With r2SCAN+rVV10 with HSE06 band edges, we obtain for a vanadium-for-In substitution in As₄CdGeIn₂ in I4̄2m, tetragonal (in the growth that favours it most) a defect formation energy of the +2 charge state for EF at the valence band edge of 1.68 eV, a defect formation energy of the +1 charge state for EF at the valence band edge of 1.16 eV, a defect formation energy of the 0 charge state for EF at the valence band edge of 1.03 eV and a defect formation energy of the -1 charge state for EF at the valence band edge of 2.10 eV.
With r2SCAN+U, we obtain for O₃PrV in P2₁/c, monoclinic an E_f of -3.2 eV per atom.
With r2SCAN+rVV10, we obtain for NbTe₄V in P2/m, monoclinic a layer thickness d (between outermost atomic centres) of 3.66 angstrom, a center-to-center distance between adjacent layers in the bulk of 7.03 angstrom and a d_min (interlayer, atom to atom) of 4.01 angstrom.
Calculations on the (100) surface of C15 ZrZn2 in Fd-3m (ending in 2 Zn over Zr and, on the other side, ending in Zr over 2 Zn) with r2SCAN yield a mean E_surf of 1.83 J/m² and an average isotropic surface stress (positive = tensile) of 1.6 N/m.
With r2SCAN, we obtain for monoclinic lithium metatitanate(1 3 3̄) surface (terminated by Li₂TiO₃ over Li₂TiO₃, from the bulk band edges) a conduction band minimum below the vacuum level of 2.8 eV.
With HSE06, we obtain for Co₃F₈Tl₂ in C2/m, monoclinic a computed band gap of the monolayer of 4.81 eV.
Calculations on Ge_B in praseodymium borate (PrBO₃) in Pnma, orthorhombic with r2SCAN with HSE06 band edges (remark: further charges may be stable; 4f levels left out) yield a transition level ε(-1/+1) measured from the VBM of 3.43 eV and a transition level ε(-1/+1) measured down from the CBM of 2.92 eV.
With DD-RSH-CAM, we obtain for Cu vacancy in CuIn2PS2 in I-4m2 a transition level ε(-1/0) measured from the VBM of 0.73 eV and a transition level ε(-1/0) measured down from the CBM of 0.62 eV.
With DD-RSH-CAM, we obtain for W_Al in corundum (alumina) a zero-phonon line energy E_ZPL for capture of a hole by the defect with charge 0 of 5.21 eV, a Franck–Condon shift for hole capture at charge 0 of 1.14 eV, a ⟨ħω⟩ (h⁺ capture, initial q = 0) of 98 meV, a lower bound on the electron–phonon coupling strength (Huang–Rhys S) for hole capture at defect charge 0 of 11.7, a classical barrier height Eb for nonradiative h⁺ capture at q = 0 of 3.62 eV and an Eem (radiative h⁺ capture, initial charge 0) of 4.07 eV.
Calculations on Mn2GeI6 in P-31m with HSE06 yield a computed band gap of the monolayer of 3.59 eV.
Calculations on Oᵢ in NASICON-type NaO₁₂P₃Sn₂ in R3̄c, rhombohedral with HSE06 yield a transition level ε(0/+1) measured from the VBM of 1.27 eV, a transition level ε(0/+1) measured down from the CBM of 4.09 eV, a transition level ε(-2/0) measured from the VBM of 3.62 eV and a transition level ε(-2/0) measured down from the CBM of 1.74 eV.
Calculations on Cu_Sb in chalcostibite copper antimony disulfide with r2SCAN+rVV10 with HSE06 band edges (remark: further charges may be stable) yield a transition level ε(-2/-1) measured from the VBM of 0.20 eV, a transition level ε(-2/-1) measured down from the CBM of 1.42 eV, a transition level ε(-4/-2) measured from the VBM of 1.23 eV and a transition level ε(-4/-2) measured down from the CBM of 0.39 eV.
With HSE06, we obtain for the (001) surface of CaLaCuSe2S in Cmcm (ending in half a plane of CaCuS over Se, from the bulk band edges) a conduction band minimum below the vacuum level of 3.9 eV.
Calculations on Te vacancy diffusion in Te₄V₃ in C2/m, monoclinic (path: the easiest) with r2SCAN on a learned potential's paths yield a diffusion barrier of 1.22 eV.
Calculations on Ga_Sr in GaNbO₆Sr₂ in I4/m, tetragonal with r2SCAN with HSE06 band edges yield a transition level ε(-1/+1) measured from the VBM of 3.04 eV and a transition level ε(-1/+1) measured down from the CBM of 1.92 eV.
With r2SCAN with HSE06 band edges, we obtain for Cu vacancy in CuMg2GaS4 in I-42m (remark: further charges may be stable) a N_unpaired (q = 0) of 1 and a N_unpaired (q = -1) of 0.00.